Simulation summary

- Ca3GdAl8 in R3m, No. 160: PBE+U largest atomic spin magnetic moment 6.980 μB
- Mn2VNbO6 in R3, No. 146: PBEsol (remark: not the ground state) largest atomic spin magnetic moment 4.297 μB
- VCuI2F in C2/m: rev-vdW-DF2+U (remark: doubtful: differences from other cells or methods may come from unequal k-meshes, smearings or other settings) largest atomic spin magnetic moment 2.665 μB
- MgNiGa4 in I4/mcm, No. 140: PBE largest atomic spin magnetic moment 0.000 μB